DFT results

C2Cl5N [P2_1/m] was studied in r2SCAN+rVV10, where its E_form equals -0.07 eV atom⁻¹.

Mn2ON [Cm] was studied in r2SCAN+rVV10, where its D_calc equals 5.01 g/cm³, its E_coh per atom equals 4.81 eV atom⁻¹ and its N(EF) equals 0.372 per eV per atom.

TiNiGe [Pnma] was studied in r2SCAN, where its bulk elastic modulus equals 172 GPa.

Within r2SCAN, of the electrons alone, wolframite indium tantalate is found to have a refractive index of 2.121 and a birefringence of 0.080.

Within PBE, B2BaF6O [C2] is found to have a total magnetic moment per atom of 0.00 μB per atom.

Within r2SCAN, rubidium cobalt fluoride (Rb3Co4F12) [P4/mmm] is found to have an E_form of -2.50 eV atom⁻¹.

Within r2SCAN, beryllium phosphide (BeP3) [I-42d] is found to have a total magnetic moment per atom of 0.00 μB per atom.

Mn4NiSb5 [P-6m2] was studied in r2SCAN, where its E_form equals -0.23 eV atom⁻¹.

H5Hf2SiW2 [P4/nmm] (compare: mixture) was studied in PBE against the same mixture, where its ΔE_PBE vs. competing-phase mixture equals 38 meV/atom.

B6Ni20Si3 [Fm-3m] was studied in r2SCAN, where its atomic volume equals 9.5 Å^3/atom.

ScPdSi [Pnma] was studied in r2SCAN, where its total magnetic moment per atom equals 0.00 μB per atom.

Within r2SCAN+rVV10, CsKAgSb [Ama2] is found to have a formation energy with respect to competing phases of 29 meV/atom.

Within r2SCAN+rVV10, RbAuCl2 [C2/m] is found to have an atomic volume of 29.7 Å^3/atom.

sodium lithium copper chloride (Na3Li4Cu2Cl11) [P-1] was studied in r2SCAN, where its D_calc equals 2.36 g/cm³, its formation energy with respect to competing phases equals 46 meV/atom and its E_coh per atom equals 3.22 eV atom⁻¹.

thulium manganese germanide (TmMn4Ge) [Cmcm] was studied in r2SCAN (remark: 4f moments left out; the magnetic order is undecided), where its site magnetic moment (max.) equals 3.70 μ_B, its magnetization equals 0.00 T and its absolute spin polarisation at the Fermi level equals 0.0 %.

Within r2SCAN, the Sc-Nb-Al compound ScNbAl2 [I4/mmm] is found to have an atomic volume of 17.6 Å^3/atom.